Computed values

With r²SCAN, we obtain for Nd3FeGaSe7 [P63] a TMF (4f moments excluded) of 202 K and a Curie–Weiss temperature excluding 4f moments of -208 K.

With r²SCAN, we obtain for Er3BeCrS7 (erbium beryllium chromium sulfide) [P63] a TMF (4f moments excluded) of 212 K and a Curie–Weiss temperature excluding 4f moments of -184 K.